Computed values

compound, space group, case, theory, remark, ΔE_sub [eV]
Mo3ReS4Se4, "Imm2, no. 44", "scandium dopant on a molybdenum site (ScMo) (next to 4 S and 2 Se), 1-in-6 replacement", HSE06, doubtful: it includes the strain energy of another functional's geometry, -2.23
Ti6CSb, R-3, "Sn substituting for Sb, 1 in 4", LDA, doubtful: it includes the strain energy of another functional's geometry, 0.45
Pt5ZnAs, "P4/mmm, no. 123", "phosphorus dopant on an arsenic site (PAs), 1-in-4 replacement", r2SCAN, -, -0.67
Nb3B4, "C2/m, no. 12", "hafnium dopant on a niobium site (HfNb) (7-fold site), 1-in-15 replacement", PET-OMAD-S (machine-learned potential), -, -0.11
ScNi2Cu4, "I4/mmm, no. 139", "tantalum dopant on a scandium site (TaSc), 1-in-4 replacement", PET-MAD-S 1.6 (machine-learned potential), -, 1.86
SrLaRu2Ge2, "P4mm, no. 99", "hafnium dopant on a lanthanum site (HfLa), 1-in-4 replacement", BEEF-vdW, -, 0.99
HfCoIn5, "P4/mmm, no. 123", "cadmium dopant on an indium site (CdIn) (12-fold site), 1-in-20 replacement", r2SCAN, -, -0.23
Rb2LiCdF6, "Fm-3m, no. 225", "magnesium dopant on a lithium site (MgLi), 1-in-4 replacement", MACE-MPA-0 (machine-learned potential), -, -5.34
chalcostibite CuSbS2, Pnma, "Pd substituting for Cu, 1 in 8", HSE06, doubtful: it includes the strain energy of another functional's geometry, 1.16
chalcopyrite CuGaS2, "I-42d, no. 122", "lithium dopant on a copper site (LiCu), 1-in-10 replacement", AM05, doubtful: it includes the strain energy of another functional's geometry, -1.82
NbW3Se7Te, "P3m1, no. 156", "iodine dopant on a selenium site (ISe) (site 4 of 7), 1-in-21 replacement", PET-OMat-S (machine-learned potential), doubtful: it includes the strain energy of another functional's geometry, 0.39
Ta3V2N5, P-6m2, "O substituting for N (site 1 of 3), 1 in 20", PBEsol, -, -0.95
CuMnBr6, "C2/m, no. 12", "bismuth dopant on a copper site (BiCu), 1-in-4 replacement", rVV10, -, -1.55
Ti2WMoC3, "P1, no. 1", "niobium dopant on a molybdenum site (NbMo), 1-in-4 replacement", PBEsol, -, -0.54
CsCaCO3F, "P-62m, no. 189", "germanium dopant on a carbon site (GeC) (site 2 of 2), 1-in-6 replacement", PBEsol+D3(BJ), doubtful: it includes the strain energy of another functional's geometry, 2.27
RuIr2NiAl4, "P4mm, no. 99", "copper dopant on an iridium site (CuIr) (14-fold site), 1-in-8 replacement", SevenNet-0 (machine-learned potential), -, 1.16